First-principles data

| Formula | Space group | Functional | Result |
|---|---|---|---|
| C₄H₁₄F₅N₂Sc | Ibam | HSE06 hybrid DFT | electronic permittivity 2.23; refractive index 1.49; birefringence 0.017; reflectance below the gap 0.039; electronic polarisability 14.7 Å³ per formula unit |
| TiVO₄ | Pmn2₁ | HSE06 hybrid DFT | electronic permittivity 5.39; refractive index 2.32; birefringence 0.143; reflectance below the gap 0.158; electronic polarisability 9.61 Å³ per formula unit |
| BaYAgTe₃ | Cmcm | r²SCAN and r²SCAN+rVV10 | electronic permittivity 7.88; ionic permittivity 7.61; refractive index 2.81; birefringence 0.151; reflectance below the gap 0.225; electronic polarisability 32.0 Å³ per formula unit |
| Ba₂CaCuGa₂F₁₄ | C2/c | HSE06 hybrid DFT | electronic permittivity 2.27; refractive index 1.51; birefringence 0.009; reflectance below the gap 0.041; electronic polarisability 19.1 Å³ per formula unit |
| Mg2InSbO6 | R3 | r2SCAN meta-GGA | electronic permittivity 3.71; ionic permittivity 6.81; refractive index 1.93; birefringence 0.007; reflectance below the gap 0.100; electronic polarisability 12.7 Å³ per formula unit |
| YBiFe2O6 | R3 | HSE06 hybrid DFT | electronic permittivity 5.69; refractive index 2.39; birefringence 0.111; reflectance below the gap 0.168; electronic polarisability 17.5 Å³ per formula unit |
| Hf2Ni2InSb | I-42d | r2SCAN meta-GGA | electronic permittivity 19.8; ionic permittivity 5.25; refractive index 4.45; birefringence 0.005; reflectance below the gap 0.401; electronic polarisability 23.1 Å³ per formula unit |
| Tl₂(C₂H₂O₄)(C₂O₄) | P2₁/c | HSE06 hybrid DFT | electronic permittivity 3.14; refractive index 1.77; birefringence 0.136; reflectance below the gap 0.077; electronic polarisability 19.5 Å³ per formula unit |
| BaAu2GeSeS3 | P1 | HSE06 hybrid DFT | electronic permittivity 6.07; refractive index 2.46; birefringence 0.248; reflectance below the gap 0.178; electronic polarisability 30.4 Å³ per formula unit |
| BiCd2O2(AsO4) | Cmc21 | HSE06 hybrid DFT | electronic permittivity 3.91; refractive index 1.98; birefringence 0.119; reflectance below the gap 0.108; electronic polarisability 16.6 Å³ per formula unit |
| Pr2Mn2O3Se2 | I4/mmm | r²SCAN and HSE06 | electronic permittivity 5.95; ionic permittivity 18.6; refractive index 2.44; birefringence 0.113; reflectance below the gap 0.175; electronic polarisability 23.7 Å³ per formula unit |
| NaEuAsS4 | Ama2 | HSE06 hybrid DFT | electronic permittivity 4.96; refractive index 2.23; birefringence 0.032; reflectance below the gap 0.145; electronic polarisability 22.9 Å³ per formula unit |
| K₃(B₁₂H₁₂)Br | R3̄m | r2SCAN meta-GGA | electronic permittivity 2.88; ionic permittivity 4.27; refractive index 1.70; birefringence 0.011; reflectance below the gap 0.067; electronic polarisability 29.3 Å³ per formula unit |
| CuMg₂AlSe₄ | I4̄2m | HSE06 hybrid DFT | electronic permittivity 5.14; refractive index 2.27; birefringence 0.044; reflectance below the gap 0.150; electronic polarisability 26.4 Å³ per formula unit |
| Zn₂NiAsO₆ | C2/c | r²SCAN+U and HSE06 | electronic permittivity 4.56; ionic permittivity 6.91; refractive index 2.13; birefringence 0.308; reflectance below the gap 0.131; electronic polarisability 13.3 Å³ per formula unit |
| tetragonal EuVO₄ | I4₁/amd | HSE06 hybrid DFT | electronic permittivity 3.89; refractive index 1.97; birefringence 0.209; reflectance below the gap 0.107; electronic polarisability 9.78 Å³ per formula unit |